IGZO (space group #160), Fe in an interstitial position (Fe_i), ordered structure, charge state +3, 5 unpaired electrons, free-carrier scattering neglected, defect concentration 1 × 10²⁰ cm⁻³ by PBEsol (partly with r²SCAN force constants) + T-matrix and Boltzmann transport (remark: the same calculation in r2SCAN missed its lab check on dopants that give free carriers; the defect's scattering is probably a little low; leaves out scattering by the defect's spin or reorientation; the real, disordered material conducts heat much less well) => average defect scattering rate of 0.5 THz phonons from the force-constant difference alone 0.092 ns⁻¹, average defect scattering rate of 1 THz phonons from the force-constant difference alone 1.5 ns⁻¹, average defect scattering rate of 1.5 THz phonons from the force-constant difference alone 17 ns⁻¹, average defect scattering rate of 2 THz phonons from the force-constant difference alone 110 ns⁻¹, average defect scattering rate of 3 THz phonons from the force-constant difference alone 150 ns⁻¹, average defect scattering rate of 4 THz phonons from the force-constant difference alone 140 ns⁻¹
amorphous indium gallium zinc oxide with an atomic ratio of In:Ga:Zn = 2:1:2, O atom (of a hydroxyl; neighbours In at 2.08 Å (which has 4 O), In at 2.15 Å (6 O); H at 0.985 Å; 0.98 Å from the defect) at interstitial H (charge +1; as a hydroxyl; nearest metals Ga at 2.4 Å, In at 2.4 Å, In at 2.7 Å, Zn at 2.8 Å and Zn at 3.0 Å), 1 eV broadening, energies calibrated against the measured ZnO peak by r²SCAN with a full core hole (remark: such values missed their lab check; a learned potential made the glass) => O K-edge absorption threshold (taken at a cross-section of 0.25 Mb) 532.81 eV, intensity-weighted mean energy of the O K-edge absorption (528–548 eV) 539.23 eV, O K-edge XANES peak energy (peak 1 of 3) 535.0 eV, O K-edge absorption peak energy (2nd of 3 peaks) 538.9 eV, energy of the 3rd of 3 absorption maxima at the oxygen K edge 546.3 eV
a-Al2O3 between two Mo(110) contacts (6.2 extra O/nm²), O atom (bonded to 3 Al at 1.95 to 2.02 Å and 2 Mo at 2.41 to 2.50 Å; 2.7 Å from the defect's centre; 2.2 Å into the amorphous Al2O3 from the electrode's outer plane) at an O vacancy (1.2 Å outside the electrode's outer plane) in a stack by r²SCAN ΔSCF (remark: atoms' shifts narrowly missed their lab check; one small model of the interface; the stack has a lower, rebuilt form; the shift's zero is unsure by a few tenths of an eV) => ΔBE(O 1s) vs. the defect-free a-Al2O3 average at 3–5.5 Å from the metal -1.38 eV
substitutional F at the O site in a-InGaZnO with In:Ga:Zn = 3:2:1, relative to half a molecule each of F2 and O2, electron chemical potential at the CBM, O site originally bonded to In at 2.08, 2.13 and 2.27 Å by HISS (remark: a learned potential made the glass; not checked against measurements; one site in one model) => defect formation energy, q = +1 -1.06 eV, defect formation energy, q = -1 -0.71 eV
NiCl2(10-14) plus one NiCl2 unit, reaction Ni* + 2 Cl* + CH4(g) → NiCl(CH3)(g) + HCl(g) at the added Ni atom (originally bonded to 4 Cl), 1.44 nm² slab cell by rev-vdW-DF2//r²SCAN+rVV10 (remark: r2SCAN+rVV10 missed its lab check on which materials etch) => overall energy of reaction per atom etched 2.89 eV
bare C54-TiSi2(001), C atom (bonded to 3 H and Ga) of intact adsorbed GaMe3, coverage 0.64 per nm² by RPBE ΔSCF on r²SCAN+rVV10 geometries (remark: not checked against measurements; the thin slab distorts; the surface is metastable, as it has a lower form; at best metastable, as a reacted form is lower) => C 1s CLS (ref.: C bonded to 3 H and Ga in GaMe3 gas, WF of adsorbate-free surface added) -2.31 eV
gas-phase reaction CoCp2 + SiH(NH2)3 → CoHCp + Si(NH2)3(cyclo[CHCHCHCHCH]), second reactant: a molecular model of a hydride on nitride; surface modeled: silicon nitride by ωB97X-D3(BJ) => first reactant's reacting Co–C bond length 2.08 angstrom, Mayer bond order of the first reactant's reacting cobalt–carbon bond 2.18, Co Hirshfeld charge (first reactant) 0.12 e, length of the reacting Si–H bond in the second reactant 1.49 angstrom, MBO(Si–H) for the reacting bond in the second reactant 0.95, Hirshfeld atomic charge q(Si) in the second reactant 0.42 e
the hcp Ru(0001) / 4 atomic planes of fcc Ir(111) / hcp Ru(0001) junction, listed from the bottom up, strained by up to 0.4%, close-packed rows parallel by PBEsol + Landauer transport (remark: the same calculation in r2SCAN missed its lab check on sharp joins of pure metals; an idealized interface) => AR 0.277 fΩ m², mean electron reflection probability 31.4 %, ballistic Landauer conductance per unit area 1.132 ×10¹⁵ S/m²
Sc single atom + V_S(top) in free-standing 1H-WS2 monolayer, landing site when arriving from above by r²SCAN+rVV10 => QB(Sc) 1.43 e, Hirshfeld magnetic moment of Sc 0.33 Bohr magnetons, M_tot 1 Bohr magnetons, closest Sc–W distance 2.74 angstrom, closest Sc–S distance 2.76 angstrom
Ni diffusion along the Σ5 (210)[001] symmetric tilt grain boundary in fcc Al by RPBE (remark: the same calculation in r2SCAN missed its lab check) => total activation energy for diffusion along [001] 0.95 eV, total activation energy for diffusion along [1-20] 1.04 eV, change in diffusion activation energy from bulk to boundary (direction of lowest activation energy) -0.49 eV, effective boundary activation energy with segregation, Qgb + E_seg, minus the bulk activation energy (lowest-Q direction) -1.33 eV
4H-carborundum (space group #186), N in an interstitial position (N_i), spin magnetic moments of 1 and 0 μB in charge states 0 and -1, respectively, metastable in charge state 0 by DD-r²SCAN (remark: such values missed their lab check) => FWHM at 0 K of the luminescence from hole capture by a centre of charge -1 0.35 eV
the gas-phase reaction HfCl3(OH) → HfCl2(OH) + Cl by a collision-limit estimate on ωB97M(2)//PBE0-D3(BJ) (remark: not checked against measurements) => upper limit of log10 k∞ (k∞ in s⁻¹) at 200 °C -38.7, upper limit of log10 k∞ (k∞ in s⁻¹) at 300 °C -29.0, upper limit of log10 k∞ (k∞ in s⁻¹) at 400 °C -22.2
the reaction ScBr3* → ScBr2* + Br* on Al3Sc(111) by non-spin-polarized r²SCAN+rVV10//rev-vdW-DF2 (remark: the same calculation in rev-vdW-DF2 missed its lab check; these minima needn't be the lowest) => ΔE‡_fwd relative to the local minimum adjoining the TS on the reactant side 0.823 eV, intrinsic reverse barrier from the local minimum adjoining the transition state on the product side 0.103 eV
Si(100)-(2×1)-H phase with all dimers doubly occupied as H–Si–Si–H, band of the N-C stretch of CH3 bonded to N (mixed with the C-C stretch of CH3 bonded to C; 2 modes per cell) at the reacting site after the step Si-H* + Hf(NEtMe)4 → Si-Hf(NEtMe)3* + HNEtMe, 1.2 nm² per periodic cell by PBEsol (remark: the product may have lower forms) => intensity-weighted band centre (harmonic) 974 cm⁻¹
Al,V-codoped polar orthorhombic HfO2 (Pca2₁) with 6.25% Al and 6.25% V on the cation sites, σ = 0, single SQS configuration, Hf28Al2V2O64 by r2SCAN (remark: not checked against measurements; uncertain, as one strain is very soft) => bulk modulus K (VRH) 144 GPa, VRH shear modulus 68 GPa
formation of the TeF3⁺/F⁻ ion pair in electron collisions with free TeF4 molecules by CCSD(T)//ωB97X-D3(BJ) (remark: not checked against measurements) => reaction threshold energy from thermochemistry at 0 K 9.49 eV